{"formula": "CrB-type VB", "sg": "Cmcm", "experiment": "formation enthalpy = -138.49 kJ/mol (298 K)", "xc": "PBE", "enthalpy of formation [eV per atom]": -0.84}
{"formula": "indium monotelluride", "case": "antimony-on-tellurium substitution (Sb_Te) in a sheet, 1 in 18", "xc": "r²SCAN+rVV10", "net spin magnetization integrated over the cell [μ_B]": 1, "largest single-site spin moment (m_max) [μ_B]": 0.206}
{"formula": "antifluorite magnesium germanide", "sg": "Fm-3m, #225", "case": "(111)-oriented surface, 7.3 Å film", "xc": "PBEsol", "mean distance to the closest neighbouring atom [Å]": 2.719, "z_max − z_min of the slab's atomic positions [Å]": 5.144, "minimum interatomic distance [Å]": 2.680}
{"formula": "HfVSe4", "sg": "P2/m", "case": "sheet, 1 layer", "xc": "LDA", "remark": "doubtful: it includes the strain energy of another functional's geometry", "enthalpy of formation [eV per atom]": -0.88}